DFT results

| crystal | symmetry | theory | result |
|---|---|---|---|
| H2 Se1 | No. 57 | r2SCAN+rVV10 | density-of-states mass of conduction electrons 0.49 m₀; electron effective density of states (Nc) at 300 K 8.7e+18 cm^-3; energy difference between the first and second conduction bands 0.19 eV; hole mass 1.9 m₀; hole density-of-states effective mass 4.8 m₀; valence-band effective DOS at 300 K 2.7e+20 cm^-3 |
| In1 Mg1 Rh4 Sc2 | No. 166 | DFT (r2SCAN) | reflectance at 450 nm 43 %; reflectance at 550 nm 48 %; reflectance at 633 nm 55 %; reflectance at 650 nm 58 % |
| Bi3 Nb1 O9 Zr1 | No. 4 | DFT (r2SCAN) | compression modulus 69 GPa |
| Ca1 Ir4 Si4 Zr1 | No. 123 | DFT (r2SCAN) | small-sphere absorption in water over the 400–700 nm range 16 μm²/μm³; small-sphere absorption in water over the 700–1350 nm range 5.7 μm²/μm³ |
| C14H11NO2S | P-1 | hybrid DFT (HSE06) | calculated Eg^dir 4.60 eV; calculated Eg^SOC 4.59 eV |
| Fe1 S1 Se1 | No. 31 | DFT (r2SCAN) | mean atomic volume 14.9 Å3/atom |
| C7H9N3O4 | No. 2 | r2SCAN+rVV10 shifted to the HSE06 gap | refractive index for 589 nm light polarised at an angle of 24° to the a-axis 1.53; index of refraction at 589 nm along a principal axis tilted 27° from b 1.91; refractive index at 17° from [001] at a wavelength of 589 nm 2.47 |
| Al3 B4 O12 Pu1 | No. 5 | DFT (r2SCAN) | NN B–O separation 1.36 Å; NN Al–O separation 1.84 Å; NN Pu–O separation 2.36 Å |
| Co1 Ni2 Rh1 | No. 25 | DFT (r2SCAN) | NN Co–Ni separation 2.42 Å; shortest Ni–Ni distance 2.49 Å; NN Ni–Rh separation 2.56 Å |
| La2HfRh4As3 | P-4m2 | DFT (r2SCAN) | reflectance at 450 nm 47 %; reflectance at 550 nm 44 %; reflectance at 633 nm 48 %; reflectance at 650 nm 48 % |
| C6H14O2S2 | P-1 | r2SCAN+rVV10 | elastic tensor component C11 28.8 GPa; elastic tensor component C12 6.5 GPa; elastic tensor component C13 4.9 GPa; elastic tensor component C22 26.0 GPa; elastic tensor component C23 16.3 GPa; elastic tensor component C33 17.8 GPa |
| Hf2 Na2 Sn1 Te6 | No. 12 | r2SCAN+rVV10 | NN Hf–Te separation 2.90 Å; NN Sn–Te separation 3.10 Å; NN Na–Te separation 3.18 Å |